## Ge(100)-(2×1):SH,H with one SH and one H per dimer and the SH groups aligned along one side of the row, reaction S-H* + Si2Cl6 → S-Si(SiCl3)Cl2* + HCl (first ligand exchange; SiCl3 = trichlorosilyl), surface supercell of 1.28 nm²
HSE06-D3(BJ)//r²SCAN+rVV10 results
remark: not checked against measurements
adsorption energy before reaction (negative if bound): -0.57 eV
reaction energy (from the separated reactants to the separated products): -0.02 eV
reaction energy (from the separated reactants to the separated products, at the best site found): -0.20 eV
reaction energy (from the separated reactants to the adsorbed products, before desorption): -0.08 eV
desorption energy of the gaseous product: 0.06 eV

## a-GaZnO (Ga:Zn = 5:1), O atom (bonded to 3 Ga; 2.27 Å from the defect) at an O vacancy (charge 0; the missing O was bonded to 3 Ga; nearest metals Ga at 1.5 Å, Ga at 1.5 Å, Ga at 2.4 Å, Ga at 2.9 Å and Ga at 3.3 Å)
r²SCAN results
remark: not checked against measurements; a learned potential made the glass; with the core hole its sign may differ
initial-state O 1s binding-energy shift (relative to its element's mean in the defect-free film): -0.16 eV
initial-state O 1s binding-energy shift (relative to the same atom without the defect): -0.12 eV

## amorphous In-Ga oxide (In:Ga = 3:1), In atom (bonded to 5 O; 3.76 Å from the defect) at interstitial H (charge -1; as H on metal; nearest metals In at 1.7 Å, In at 2.0 Å, In at 3.0 Å, In at 3.3 Å and In at 3.4 Å)
LAK on r²SCAN geometries results
remark: such values missed their lab check, which had only other elements; a learned potential made the glass; usually not the lowest form at this charge
quadrupole coupling C_Q of ¹¹⁵In: 201 MHz

## 4H-SiC (P6_3mc), O–S complex (O_C–S_C), lowest-energy configuration for each charge state
DD-r²SCAN results
remark: not checked against measurements
relaxation volume (charge 0): 14.7 Å³
slope of the formation energy with tensile biaxial strain in the (001) plane (charge 0): -546 meV/%
slope of the formation energy with tensile strain under uniaxial stress along [100] (charge 0, minimum over orientations): -265 meV/%
slope of the formation energy with tensile strain under uniaxial stress along [100] (charge 0, maximum over orientations): -129 meV/%

## bimolecular gas-phase exchange WH3Br2 + SiH4 → WH4Br + SiH3Br
PW6B95-D3(BJ)//ωB97X-D3(BJ) results
remark: not checked against measurements; strong spin-orbit coupling is left out
reaction enthalpy at 298 K: 79.3 kJ/mol

## H out-diffusion at Sc-terminated ScSi(010), axes c < a < b, the most weakly bound atom of an adsorbed layer of 10.3 H atoms/nm² (6 per cell), with the others left on the surface, from its most stable site up to 2.15 Å deep to that on the surface, no tunneling
rev-vdW-DF2 + harmonic transition-state theory results
remark: not checked against measurements
log10 of the rate constant in s⁻¹ (200 °C): 8.4
log10 of the rate constant in s⁻¹ (300 °C): 9.2
log10 of the rate constant in s⁻¹ (400 °C): 9.8

## Si0.5Ge0.5(100)-(2×1) with one Cl per dimer atom, etch step (*Ge)(*Si)GeCl2 + Cl(g) → (*Ge)GeCl3 + *Si• (Cl• breaking the Ge-Si back bond, from the Ge side; once the site has reacted with 1 Cl2), at a site where one Ge atom starts bonded to Cl at 2.18, Cl at 2.27, Si at 2.44, Ge at 2.53 Å, 1.22 nm² cell
rev-vdW-DF2//r²SCAN+rVV10 results
remark: not checked against measurements; includes the strain of a crowded layer; one random arrangement of the alloy; the path was followed in a higher electronic state; without the halogen atom's spin-orbit coupling
reaction energy (from the separated reactants to the product): -2.09 eV

## potassium interstitial in amorphous HfO2, +1 charge state, Fermi level at the middle of the gap, averaged over supercells using the most stable site in each
HSE06 on r²SCAN geometries results
remark: not checked against measurements; a learned potential made the glass; the glass settled further in some cells
solution energy (against a free K atom): -2.28 eV

## the aqueous cleavage of the Si-O bond of Si(NH2)3-OSiH3 (a cluster model of silicon oxynitride) by H3PO4 with H3O⁺, 3 further explicit waters, etchant at 1 mol/L, its parts already together, associative path
ωB97M-V/C-PCM//B3LYP-D4 results
remark: this method missed its lab check
Gibbs energy of the third intermediate relative to the separated reactants (adduct, 25 °C): -139.0 kJ/mol
Gibbs energy of the fourth transition state relative to the separated reactants (Si-O breaks and H transfer, 25 °C): -54.4 kJ/mol
Gibbs energy of the product complex relative to the separated reactants (25 °C): -73.5 kJ/mol

## Mo3 Si1 (Pm-3n), Mn_i diffusion
r²SCAN results
Bader charge of Mn (in the lowest state): -0.37 e
magnetic moment of Mn (in the lowest state): 0 μB
relaxation volume (in the lowest state): 17.3 Å³
shortest Mn-Mo distance (in the lowest state): 2.18 Å
shortest Mn-Si distance (in the lowest state): 2.27 Å

## AlH3* on Al-terminated D0₂₃ (tI16) ZrAl3(110)
rev-vdW-DF2 results
remark: this method missed its lab check on binding energies
harmonic free energy of adsorption at 10 Pa (200 °C): -0.95 eV
harmonic free energy of adsorption at 10 Pa (300 °C): -0.70 eV
harmonic free energy of adsorption at 10 Pa (400 °C): -0.46 eV

## a-InGaZnO (In:Ga:Zn = 1:4:1), O atom (bonded to 1 In, 2 Ga and 1 Zn at 1.91 to 2.16 Å), defect-free, melt-quenched sample 6
HSE06 on r²SCAN geometries results
remark: such values missed their lab check; a learned potential made the glass
quadrupole coupling C_Q of ¹⁷O: -1.68 MHz

## β-Si3N4 (P6_3/m), C–Mg complex (C_N–Mg_Si), lowest-energy configuration for each charge state
DD-r²SCAN results
remark: not checked against measurements
lowest principal value of the elastic dipole (positive if it expands the crystal) (charge -1, Fermi level at the valence band top): 4.4 eV
middle principal value of the elastic dipole (positive if it expands the crystal) (charge -1, Fermi level at the valence band top): 18.0 eV
highest principal value of the elastic dipole (positive if it expands the crystal) (charge -1, Fermi level at the valence band top): 24.4 eV

## Ga1 In1 O4 Zn1 (P2/m), Zn–vacancy complex (Zn_Ga–V_Ga), ordered-cation model, N↑ − N↓ equivalent to 1 μB at q = -1 and 0 μB at q = -2
HSE06 + one-dimensional multiphonon theory results
remark: one charge is never the lowest (negative U); the spin is unsure; the pair isn't bound at some charges; one vibration describes it poorly; from an extrapolated curve; other routes probably dominate; such values missed their lab check badly, and real capture can be far faster
direct multiphonon capture cross-section at 300 K (hole capture at charge -2): 3.7e-15 cm²
direct multiphonon capture cross-section at 150 K (hole capture at charge -2): 1.9e-15 cm²
direct multiphonon capture cross-section at 450 K (hole capture at charge -2): 6.5e-15 cm²
direct multiphonon capture coefficient at 300 K (hole capture at charge -2): 3e-08 cm³/s
activation energy of the capture cross-section near 300 K (hole capture at charge -2): 0.04 eV

## the reaction cyclo[CCHCH2CHCHCHCHCH]* → cyclo[CCCH2CHCHCHCHCH]* + H* on Al/Cu-terminated θ-CuAl2(101)
optB88-vdW//rev-vdW-DF2 results
remark: not checked against measurements
reaction energy (each species adsorbed separately): 0.08 eV

## the transition state for diffusion of B into the Al/Rh-terminated RhAl(110) surface, 1.3 B atoms/nm², between its most stable site up to 2.15 Å deep and that 2.15 to 4.3 Å deep
rev-vdW-DF2 results
largest displacement of a host atom: 0.53 Å
strain energy of the host lattice: 2.32 eV

## cyclo[C(CH2C)CHCHCHCH]* → CHCHCHCHCCH2C* on Ir(100)
harmonic transition-state theory on r²SCAN+rVV10//rev-vdW-DF2 results
remark: the same calculation in rev-vdW-DF2 missed its lab check on barriers
log10 of the forward rate constant in s⁻¹ (200 °C): 1.9
log10 of the forward rate constant in s⁻¹ (300 °C): 3.9
log10 of the forward rate constant in s⁻¹ (400 °C): 5.2
log10 of the backward rate constant in s⁻¹ (300 °C): 4.5

## gaseous SFCl, name: chlorofluorosulfur
binary-encounter-Bethe (BEB) theory on G0W0 levels//ωB97X-D3(BJ) results
remark: not checked against measurements
total electron-impact ionization cross section at 70 eV: 7.63 Å²
total electron-impact ionization cross section at 100 eV: 7.54 Å²
total electron-impact ionization cross section at 200 eV: 6.11 Å²
total electron-impact ionization cross section at 500 eV: 3.64 Å²
total electron-impact ionization cross section at 1000 eV: 2.22 Å²

## ferroelectric LiNbO3 (R3c), Fe on Li's site
r²SCAN with HSE06 band edges results
remark: the carriers may be the host's own; a charge may not be stable; a further charge may be stable; this method missed its lab check
highest stable charge: 7 e

## low-temperature quartz SiO2(0001) with 9.7 F per nm², etch step (*O)2SiF2 + F(g) → (*O)SiF3 + *O• (F• breaking the Si-O back bond, from the Si side), cell area 1.44 nm²
r²SCAN+rVV10 results
Si-F distance at the transition state (a bond that the reaction forms): 1.90 Å
Si-O distance at the transition state (a bond that the reaction breaks): 1.66 Å
lower bound on the transition state's imaginary frequency: 232 cm-1

## Ga1 N1, Fe–P complex (Fe_Ga–P_N), defect charge 0, electron spin 5/2, point symmetry close to C_3v
r²SCAN on HSE06 geometries results
net spin on all the Fe atoms: 3.86 electrons
net spin on all the Ga atoms: 0.17 electrons
net spin on all the N atoms: 0.77 electrons
net spin on all the P atoms: 0.20 electrons

## oxygen interstitial near the heterointerface of an amorphous HfO2 film on amorphous InGaZnO4, 0.8 Å into the amorphous InGaZnO4 from interface 2, bonded to 1 Hf + 1 In + 1 O at charge +1, bonded to 1 Ga + 2 Hf at charge -2, Fermi level at the VBM of amorphous InGaZnO4, against O2 molecules
HSE06 results
remark: one site in one model; not checked against measurements
formation energy (charge +1): -1.36 eV
formation energy (charge 0): 0.25 eV

## Ru(Me-amd)2(CO)2 adsorbed on Al-terminated RuAl(100) precovered with 22.3 Ru per nm², 1.61 nm² cell, Me-amd: N,N'-dimethylacetamidinate
rev-vdW-DF2 results
remark: an adsorbed state may be short-lived; the search may have missed a lower arrangement of the layer
longest C-C bond length within the adsorbate: 1.52 Å
longest C-O bond length within the adsorbate: 1.21 Å

## (Si, Ce) co-doped monoclinic Hf0.5Zr0.5O2 (P21/c) with 3.12% Si and 3.12% Ce on the cation sites, zero pressure, one Hf15Zr15SiCeO64 SQS
PBEsol results
remark: not checked against measurements
energy relative to the polar Pca21 phase: -42.7 meV per formula unit

## a-InGaZnO (In:Ga:Zn = 3:2:1), Zn atom (neighbours O at 1.92, 1.97, 1.97 and 2.14 Å; nearest metal Zn at 2.98 Å), defect-free, melt-quenched sample 3
LAK ΔSCF on r²SCAN geometries results
remark: not checked against measurements; a learned potential made the glass
core-level Zn 2p binding-energy shift (relative to its element's mean in the defect-free film): -0.12 eV

## amorphous HfF4, ligand transfer F* + SiCl(CH3)3 → Cl* + SiF(CH3)3, which hands Cl to a top Hf atom (originally bonded to 6 F), cell area 1.39 nm²
rev-vdW-DF2//r²SCAN+rVV10 results
remark: r2SCAN+rVV10 missed its lab check on barriers; one site of one small amorphous model
activation barrier (from the adsorbed state): 0.62 eV
transition-state energy (relative to the separated reactants): -0.09 eV
reverse barrier (from the adsorbed products): 0.81 eV
overall barrier (largest rise from any state to a later one, desorption included): 0.76 eV

## AlSb(110) clean surface, reaction Ga(C2H5)3(g) → Ga(C2H5)2* + C2H5* (dissociative adsorption; Ga(C2H5)2 goes to the Sb atom and C2H5 to the Al atom) at two bonded surface atoms (bare Al and bare Sb), surface supercell of 1.61 nm²
ωB97M-V//r²SCAN+rVV10 results
remark: not checked against measurements
adsorption energy before reaction (negative if bound): -1.32 eV
reaction energy (from the separated reactants to the product): -1.82 eV

## a-InGaZnO (In:Ga:Zn = 1:3:2), O atom (bonded to 2 In and 2 Zn; 2.95 Å from the defect) at interstitial H (charge -1; as a hydroxyl; nearest metals Ga at 2.3 Å, Zn at 2.5 Å, Zn at 3.0 Å, In at 3.2 Å and Zn at 3.4 Å)
HSE06 on r²SCAN geometries results
remark: such values missed their lab check; a learned potential made the glass; metals trap two of the electrons, and in HSE06 such forms are almost never as stable as charge +1
quadrupole coupling C_Q of ¹⁷O: -1.74 MHz

## vacant O site in amorphous In–Ge oxide (In:Ge = 5:1)
HSE06 (relaxed in HSE06) results
remark: a learned potential made the glass; not checked against measurements
standard deviation over sites of the lowest single-hop barrier (charge +2, the vacancy moves): 0.31 eV

## uncovered (111) face of rhodium, C atom (in C5H4; bonded to H and 2 C, and to Rh of the surface; one of 4 alike) of the adsorbed product of the step C5H5* → C5H4* + H* (earlier: Cp is adsorbed alone), at a coverage of 1.01/nm²
PBEsol ΔSCF on r²SCAN+rVV10 geometries results
remark: its lab check passed, but had no case like this; the product may have lower forms
core-level C 1s binding energy (from the Fermi level, calibrated to one measured line): 283.87 eV

## clean InAs(001)-β2(2×4), reaction GaCH3(g) → GaCH3* (adsorption of a growth species), 2.96 nm² cell
rev-vdW-DF2//r²SCAN+rVV10 results
remark: not checked against measurements
adsorption energy (negative if bound): -1.56 eV

## interstitial O in amorphous In-Zn oxide (In:Zn = 1:1), at a site where it rests at charge 0 as a peroxide ion, with O bonded to Zn at 1.99 Å, Zn at 2.16 Å, In at 2.21 Å, and O bonded to Zn at 2.12 Å, Zn at 2.19 Å, In at 2.30 Å, Fermi level at the conduction band minimum, against ½O2
DD-PBE0 results
remark: a learned potential made the glass; not checked against measurements, and a related check on crystals missed; a single hole may be bound too weakly; one site in one model; includes a lasting rearrangement of the glass
formation energy (charge -1): 0.30 eV